Calculated properties

| Formula | Symmetry | System | Method | Remark | Result |
|---|---|---|---|---|---|
| chalcopyrite ZnSnSb₂ | - | - | PET-OMat-S (machine-learned potential) | - | volume per atom 32.8 Å³/atom |
| cristobalite-type GeO₂ | P4₁2₁2 | Hᵢ× defect, supercell of 24 atoms, under germanium-rich conditions | PET-OMAD-S (machine-learned potential) | - | defect formation enthalpy ΔHf 0.75 eV |
| IrCu | R3̄m | Bᵢ× defect, supercell of 32 atoms, under copper-rich conditions | PBEsol | - | defect formation enthalpy ΔHf 0.01 eV |
| W₄S₇Te | P3m1 | P_S defect (site 2 of 7), 1 in every 21 substituted | LDA | doubtful: it includes the strain energy of another functional's geometry | energy of substitution 1.58 eV |
| MnP-type PdGe | Pnma | (010) surface, 7.2 Å film | PET-MAD-S 1.6 (machine-learned potential) | - | surface formation energy 1.18 J/m² |
| WZrSb₂Cl₂ | P6̄m2 | Se_Cl defect, 25% Se doping | rev-vdW-DF2 | - | cell length a 3.357 Å; c lattice constant 14.28 Å; average nearest-neighbor distance at the 3-coordinate dopant site 2.609 Å; change in average atomic volume 1.565 % |
| S | P3₂21 | - | r2SCAN+D3(BJ) | - | electron effective mass 1.37 m_0 |
| TiS3 | - | sheet | r2SCAN | - | max. Γ phonon freq. (computed cell) 575.4 cm-1 |